Simulation summary

c-CH₂CH₂CH₂CH₂CH/Co(0001) | rev-vdW-DF2 | shortest bond from adsorbate C to surface Co: 2.13 Å | longest C-C bond length within the adsorbate: 1.55 Å | C-H bond length within the adsorbate: 1.16 Å